| Crystal | Symmetry | Theory | Elastic constant C44 [GPa] | Voigt-Reuss-Hill Poisson ratio ν_VRH | Longitudinal wave velocity of the polycrystalline aggregate [km/s] | Shear sound speed (polycrystalline) [km/s] | θD from the mean sound velocity [K] |
|---|---|---|---|---|---|---|---|
| KLuS2 | R-3m | PET-OMAD-S (machine-learned potential) | 27.62 | 0.306 | 3.789 | 2.004 | 231.0 |
| TiNbN2 | P-6m2 | PET-OMAD-S (machine-learned potential) | 136.9 | 0.243 | 8.511 | 4.960 | 758.2 |